La2Ir3CuGa4 in P-4m2 (+1% biaxial strain in the (110) plane) was studied in r2SCAN, where its volume equals 18.9 Å³ per atom. Within r2SCAN, Y3Pd2Al7 in R-3m (+1% uniaxial strain along [0001]) is found to have a volume of 18.9 Å³ per atom. Within HSE06, MoPt3Cu2 in P4/mmm (+1% biaxial strain in the (001) plane) is found to have a density of states within about 0.2 eV of the Fermi level of 0.434 states/eV per atom. Within HSEsol, ZrSn2Te6 in P-31c is found to have a calculated band gap of 0.00 eV. Within LDA, AuTlBr4 in C2/m (remark: doubtful) is found to have a hole mass (harmonic mean over directions) of 1.186 m_e. Within LDA, AgCo4 in I4/m (+3% biaxial strain in the (001) plane, other dimensions held) is found to have a net moment of 1.32 μB per atom. CdCoF5 in Immm (no spin) was studied in HSE06 (remark: doubtful: two programs disagree under PBEsol), where its energy relative to the ferromagnetic start equals 621.3 meV per Co atom. C2As2F12N2Te4 in P21/c (at 4 GPa) was studied in r2SCAN+D4 (remark: doubtful), where its hole mass (harmonic mean over directions) equals 1.980 m_e. Within PBEsol, TaIrCo4 in F-43m (remark: without LO-TO splitting) is found to have a top optical phonon of 395 cm⁻¹. Within MACE-MPA-0 (machine-learned potential), Y3Li4Ge4 in Immm (remark: without LO-TO splitting) is found to have a top optical phonon of 449 cm⁻¹. CsNa2TaSe3O in Cm (at 1 GPa) was studied in RS-DDH, where its calculated band gap equals 4.22 eV. CaYPt2Ga in Imm2 was studied in MACE-MPA-0 (machine-learned potential), where its volume equals 21.2 Å³ per atom.